DFT results

Q: What does r2SCAN give for Zn₂Mg₂S₂SeTe (space group #6) (2:2 superlattice)?
A: The hole mass (harmonic mean over directions) is 0.577 m_e.

Q: What does r2SCAN give for ordered In₀.₅Ga₀.₅As (space group #156) (1:1 superlattice)?
A: The shear modulus (Hill average) is 34.32 GPa, the Young's modulus (Hill average) is 86.93 GPa, the Poisson's ratio (Hill average) is 0.267, the Vickers hardness (empirical estimate) is 5.182 GPa, the longitudinal speed of sound in a polycrystal is 4.460 km/s and the transverse speed of sound in a polycrystal is 2.516 km/s.

Task: estimate the PET-OMAD-S (machine-learned potential) result for SnIn (space group #164) (4:4 superlattice).
Answer: volume 26.0 Å³ per atom

When MoBaO4 (I41/a) is measured, the optical gap is 4.5 eV (scheelite, powder, ball-milled 5 h at 500 rpm, crystallite size 24 nm, UV-Vis absorption).
Q: What does DD-r2SCANH give for tetragonal MoBaO₄?
A: The calculated band gap is 7.04 eV.

Q: What does rMS-RPBEl give for TmNaS₂ (space group #166)?
A: The density of states within about 0.4 eV of the Fermi level is 0.802 states/eV per atom, the spin polarisation near the Fermi level is -89.12 % and the largest spin moment on one atom is 1.776 μB.

Task: estimate the HSE06 result for YbPdSb (space group F-43m).
Answer: density of states within about 0.4 eV of the Fermi level 1.172 states/eV per atom

Q: What does PBEsol give for Al₃CuRh₂Pt₂ (space group #25) (2:2 superlattice)?
A: The energy of formation is -0.83 eV per atom.

Task: estimate the HSE06 result for BeMgCa₂Sb₂H₂ (space group #156) (3:3 superlattice).
Answer: volume 19.8 Å³ per atom